formula, space group, case, theory, remark, result
isolated Co adatom on Co(0001) with 0.25 ML of Mg substituted into the surface layer, -, -, transition-state theory on r2SCAN+rVV10 with RPBE's prefactor, "not checked against measurements; the added element's arrangement is assumed; the prefactor is assumed, and may be tenfold off", rate per path of the adatom exchange mechanism with a surface-layer atom at 25 °C 9e-12 s⁻¹; rate per path of the adatom exchange mechanism with a surface-layer atom at 100 °C 5.5e-07 s⁻¹; rate per path of the adatom exchange mechanism with a surface-layer atom at 250 °C 0.16 s⁻¹; rate per path of the adatom exchange mechanism with a surface-layer atom at 400 °C 170 s⁻¹
zincblende Si0.5Ge0.5, -, "Pd_{i} diffusion, an ordered alloy, path: the lowest for long-range travel, charge 0", GGA-PBEsol, not checked against measurements, "minimum eigenvalue of ΔP_ij = P_ij(saddle) − ⟨P_ij(ground state)⟩, averaged over orientations, P being the elastic dipole tensor (positive for expansion) -1.8 eV; second-largest eigenvalue of the migration dipole tensor P_sad − ⟨P_gs⟩, ground state averaged over its orientations, positive sign for dilation -0.4 eV; ΔP_max, largest principal elastic dipole of the transition state after subtracting the orientation-averaged ground-state dipole (positive for dilatation of the crystal) 0.4 eV"
distorted form of the adsorbate-free c-TaN(100) surface, -, "surface Ta atom (bonded to 5 N, and to C of the adsorbate; 0.5 Å below the adsorbate-free surface's top heavy atom) beside reacted CF4 (split into CF2 (on Ta) and 2 × F (on Ta)), coverage 0.65 × 10¹⁴ cm⁻²", RPBE ΔSCF on r2SCAN+rVV10 geometries, "its lab check passed, but had no case like this; the thin slab distorts; the surface is metastable, as it has a lower form; the slab is probably too thin, so it may be 0.4 eV off; its calibration, in a metal, may not carry over; other products may be lower", Fermi-referenced Ta 4f7/2 XPS binding energy calibrated to a single measured peak 23.32 eV
SiH2N(C(CH3)(NCH3))(CH3)* → Me-amd* + SiH2* on the Si-terminated NiSi2(111) surface, -, "Me-amd: N,N'-dimethylacetamidinate", r2SCAN+rVV10//rev-vdW-DF2, the same calculation in rev-vdW-DF2 missed its lab check, "forward barrier E_a,fwd, referenced to the adsorbed reactant 0.77 eV"
cubic yttrium(III) oxide, -, "Ge in an interstitial position (Ge_{i}), at the energy minimum of the migration path", r²SCAN, a rival form or path lies close; not checked against measurements, defect relaxation volume for q = 0 18.1 Å^3
cubic copper (Cu), Fm-3m, "brittle cleavage along a (111) sheet of P solutes occupying Cu lattice sites, 1 P per 4 primitive in-plane unit cells (planar density 4.52 × 10¹⁴ cm⁻²), electrically neutral cell, fracture plane between layers initially 2.06 Å apart", r2SCAN+rVV10 on r2SCAN geometries, the same calculation in r2SCAN missed its lab check, "relaxed ΔW_sep per P atom (bulk-to-surface E_seg, negative if embrittling) -0.96 eV; relative shift of the relaxed separation work from the pure-crystal value -18.6 %"
gas-phase reaction Si(nPr)Cl3 + H2O → Si(nPr)Cl2(OH) + HCl, -, -, CCSD(T)//PBE0-D3(BJ), not checked against measurements; the barrier from the reactants' complex may be much higher, single-step enthalpy of the transition state relative to separated reactants at 298 K 82.2 kJ mol⁻¹
"EtCOOH adsorbed on hydroxylated anatase TiO2(001), with 4.7 terminal OH per nm²", -, "molecular adsorption, coverage 0.78 nm⁻²", rev-vdW-DF2//r2SCAN+rVV10, not checked against measurements; the real surface's reconstruction is left out, adsorption energy (negative if bound) -0.70 eV
amorphous GaZnO_x (Ga/Zn = 2/1), -, "O atom (bonded to 3 Ga; 2.40 Å from the defect) at an O vacancy (charge 0; the missing O was bonded to 3 Ga; nearest metals Ga at 1.4 Å, Ga at 1.6 Å, Ga at 2.3 Å, Ga at 3.4 Å and Zn at 3.4 Å)", r²SCAN, not checked against measurements; a learned potential made the glass; with the core hole its sign may differ, "initial-state contribution to the O 1s binding energy shift from the average over O atoms in the defect-free film 0.71 eV; ΔE_B(O 1s, initial state) with respect to the same site in the defect-free cell 0.07 eV"
"Cu2O(100) with a bridging OH density of 5.6 nm⁻², as a model of the native oxide on Cu", -, "reaction Hf(NMe2)4 → Hf(NMe2)3* + NMe2* (Hf(NMe2)4 = tetrakis(dimethylamido)hafnium) at a full inhibitor layer of acetylacetone (enol) (bound by Hacac + OH* → C5H7O2* + H2O; 2.8 per nm²), supercell area of 1.43 nm²", rev-vdW-DF2//r2SCAN+rVV10, not checked against measurements; in the adsorbed product the ligand only bridges to the surface, ΔE_rxn (separated reactants → adsorbed products) 2.20 eV
reaction Ni(EtCp)2* → Ni(cyclo[C(CHCH3)CHCHCHCH])(EtCp)* + H* on Al/Ni-terminated NiAl(110) precovered with 12.2 Al per nm², -, A = 1.64 nm², optB88-vdW//rev-vdW-DF2, the same calculation in rev-vdW-DF2 missed its lab check on clean surfaces' barriers; it binds differently on the clean surface, "change in transition-state energy from the clean surface, with both energies relative to the gas -0.36 eV"
a-InGaZnO4 (cooling rate 270 K/ps), -, "O atom (neighbours Ga at 1.87 Å (which has 3 O), Zn at 2.04 Å (4 O), In at 2.18 Å (5 O), In at 2.29 Å (6 O); 3.25 Å from the defect) at an O vacancy (charge 0; the missing O was bonded to 1 In and 2 Ga; nearest metals Ga at 1.7 Å, In at 2.0 Å, Ga at 2.1 Å, Ga at 3.0 Å and Zn at 3.3 Å), 1 eV broadening, energies calibrated against the measured ZnO peak", r2SCAN with half a core hole, not checked against measurements; a learned potential made the glass, O K-edge XAS peak cross-section (1st of 3 peaks) 0.64 Mb; cross section at the 2nd of 3 maxima in the O K-edge NEXAFS 0.97 Mb; photoabsorption cross-section σ at the 3rd of 3 O K-edge peaks 1.06 Mb
amorphous SiO2 surface with an OH density of 4.1 nm⁻², -, "reaction O-H* + HfCp2Me2 → O-Hf(C5H5)2Me* + CH4 (HfCp2Me2 = bis(cyclopentadienyl)dimethylhafnium) at a full inhibitor layer of butylphosphonic acid (bound by BuPO3H2 + OH* → PC4H10O3* + H2O; 3.4 per nm²), supercell area of 1.45 nm²", HSE06-D3(BJ)//r2SCAN+rVV10, "not checked against measurements; from a constrained structure, not a true saddle; one patch of a glass that a learned potential made; the slab has a lower form", "apparent activation energy relative to the separated reactants 2.85 eV; activation barrier from the adsorbed state 3.70 eV; inhibitor-induced shift in transition-state energy (inhibited minus uninhibited surface, each at its best site) 3.68 eV"
4H-silicon carbide, P63mc, "I at the C position (I_{C}), 4H polytype, C(h) site, q = +3, no phonon-carrier scattering, directionally averaged", r2SCAN + T-matrix and Boltzmann transport, "this method missed its lab check on dopants that give free carriers; the defect's scattering is probably a little low; rough, as it's largely extrapolated to long waves", "lattice thermal conductivity κ_L (300 K, 1e21 defects/cm³) 44.6 W m⁻¹ K⁻¹"
amorphous indium gallium zinc oxide with an atomic ratio of In:Ga:Zn = 2:1:3, -, "Zn atom (neighbours O at 1.89, 1.90, 1.98 and 2.16 Å; nearest metal Zn at 3.00 Å), defect-free quenched configuration #1", r²SCAN, not checked against measurements; a learned potential made the glass, initial-state contribution to the Zn 1s binding energy shift from the average over Zn atoms in the defect-free film -0.09 eV
hexagonal zinc(II) sulfide (ZnS), P63mc, (0001) ESF, LDA on r2SCAN geometries, not checked against measurements, fault energy per unit area -26.4 mJ/m²